Formula; Functional; Remark; Result
C0.92H0.08 glass (3.189 g/cc); r2SCAN+rVV10; a learned potential made the glass; "Young's modulus 790 GPa; average coordination number 3.82; mean bond length 1.527 angstrom; E_form 0.533 eV per atom; hydrostatic stress (compression positive) 14 GPa"
Si0.32B0.68 glass (2.507 g/cc); r2SCAN+rVV10; a learned potential made the glass; "Young's modulus 229 GPa; average coordination number 5.33; mean bond length 1.942 angstrom; E_form 0.277 eV per atom; hydrostatic stress (compression positive) -0.60 GPa"
Si0.57N0.37H0.06 glass (2.609 g/cc); r2SCAN+rVV10; a learned potential made the glass; "Young's modulus 166 GPa; mean bond length 1.958 angstrom; E_form -0.541 eV per atom; hydrostatic stress (compression positive) -1.7 GPa"
amorphous B39Si37N24 at 2.343 g/cm³; r2SCAN+rVV10; a learned potential made the glass; "Young's modulus 158 GPa; average coordination number 3.89; mean bond length 1.880 angstrom; E_form -0.208 eV per atom; hydrostatic stress (compression positive) -1.8 GPa"
amorphous Si41C24H18N17 at 2.388 g/cm³; r2SCAN+rVV10; a learned potential made the glass; "Young's modulus 166 GPa; mean bond length 1.870 angstrom; E_form -0.231 eV per atom; hydrostatic stress (compression positive) -5.5 GPa"
Si0.91C0.09 glass (2.317 g/cc); r2SCAN+rVV10; a learned potential made the glass; "Young's modulus 122 GPa; mean bond length 2.294 angstrom; E_form 0.296 eV per atom; hydrostatic stress (compression positive) -1.8 GPa"
C0.55Si0.28H0.17 glass (2.582 g/cc); r2SCAN+rVV10; a learned potential made the glass; "Young's modulus 237 GPa; mean bond length 1.793 angstrom; E_form 0.274 eV per atom; hydrostatic stress (compression positive) 2.4 GPa"
Si0.59C0.21N0.2 glass (2.661 g/cc); r2SCAN+rVV10; a learned potential made the glass; "Young's modulus 200 GPa; mean bond length 1.978 angstrom; E_form -0.177 eV per atom; hydrostatic stress (compression positive) -4.4 GPa"
B-H-N glass (10 at.% H and 10 at.% N, balance B, 2.614 g/cc); r2SCAN+rVV10; a learned potential made the glass; "Young's modulus 426 GPa; average coordination number 5.65; mean bond length 1.732 angstrom; E_form 0.0677 eV per atom; hydrostatic stress (compression positive) 14 GPa"
Si–C glass (20 at.% Si and 80 at.% C, 2.599 g/cc); r2SCAN+rVV10; a learned potential made the glass; "Young's modulus 282 GPa; average coordination number 3.48; mean bond length 1.674 angstrom; E_form 0.553 eV per atom; hydrostatic stress (compression positive) 0.69 GPa"
amorphous B35Si28H27N10 at 2.365 g/cm³; r2SCAN+rVV10; a learned potential made the glass; "Young's modulus 162 GPa; average coordination number 4.82; mean bond length 1.884 angstrom; E_form -0.0373 eV per atom; hydrostatic stress (compression positive) 8.1 GPa"
Si0.17B0.17C0.66 glass (2.040 g/cc); r2SCAN+rVV10; a learned potential made the glass; "Young's modulus 169 GPa; average coordination number 3.36; mean bond length 1.672 angstrom; E_form 0.487 eV per atom; hydrostatic stress (compression positive) -2.2 GPa"
Si0.78H0.22 glass (2.163 g/cc); r2SCAN+rVV10; a learned potential made the glass; "Young's modulus 90.7 GPa; average coordination number 3.99; mean bond length 2.343 angstrom; E_form 0.225 eV per atom; hydrostatic stress (compression positive) 1.9 GPa"
Si0.47B0.11C0.16N0.26 glass (2.835 g/cc); r2SCAN+rVV10; a learned potential made the glass; "Young's modulus 248 GPa; mean bond length 1.878 angstrom; E_form -0.330 eV per atom; hydrostatic stress (compression positive) -0.98 GPa"
C0.59H0.41 glass (1.718 g/cc); r2SCAN+rVV10; a learned potential made the glass; "Young's modulus 100 GPa; average coordination number 3.29; mean bond length 1.443 angstrom; E_form 0.119 eV per atom; hydrostatic stress (compression positive) 3.3 GPa"
C0.91H0.09 glass (2.276 g/cc); r2SCAN+rVV10; a learned potential made the glass; "Young's modulus 275 GPa; average coordination number 3.16; mean bond length 1.452 angstrom; E_form 0.538 eV per atom; hydrostatic stress (compression positive) 3.7 GPa"
Si0.73H0.27 glass (2.046 g/cc); r2SCAN+rVV10; a learned potential made the glass; "Young's modulus 80.3 GPa; average coordination number 3.98; mean bond length 2.345 angstrom; E_form 0.213 eV per atom; hydrostatic stress (compression positive) 1.2 GPa"
C22H12O8Si58 glass (1.994 g/cc); r2SCAN+rVV10; a learned potential made the glass; "Young's modulus 84.2 GPa; mean bond length 2.058 angstrom; E_form -0.0736 eV per atom; hydrostatic stress (compression positive) -3.8 GPa"
Si0.55C0.21H0.13N0.11 glass (2.528 g/cc); r2SCAN+rVV10; a learned potential made the glass; "Young's modulus 167 GPa; mean bond length 2.010 angstrom; E_form -0.0224 eV per atom; hydrostatic stress (compression positive) -0.85 GPa"
Si0.37C0.4N0.23 glass (2.770 g/cc); r2SCAN+rVV10; a learned potential made the glass; "Young's modulus 255 GPa; average coordination number 3.52; mean bond length 1.767 angstrom; E_form -0.136 eV per atom; hydrostatic stress (compression positive) -2.8 GPa"
amorphous C85H15 at 2.401 g/cm³; r2SCAN+rVV10; a learned potential made the glass; "Young's modulus 347 GPa; average coordination number 3.34; mean bond length 1.481 angstrom; E_form 0.451 eV per atom; hydrostatic stress (compression positive) 1.8 GPa"
B77C16N7 glass (2.463 g/cc); r2SCAN+rVV10; a learned potential made the glass; "Young's modulus 360 GPa; average coordination number 5.01; mean bond length 1.717 angstrom; E_form 0.0966 eV per atom; hydrostatic stress (compression positive) -1.6 GPa"
Si0.59C0.05N0.36 glass (2.618 g/cc); r2SCAN+rVV10; a learned potential made the glass; "Young's modulus 173 GPa; average coordination number 3.63; mean bond length 1.965 angstrom; E_form -0.484 eV per atom; hydrostatic stress (compression positive) -4.0 GPa"
Si0.31C0.51N0.18 glass (2.903 g/cc); r2SCAN+rVV10; a learned potential made the glass; "Young's modulus 304 GPa; average coordination number 3.57; mean bond length 1.730 angstrom; E_form 0.0193 eV per atom; hydrostatic stress (compression positive) 0.18 GPa"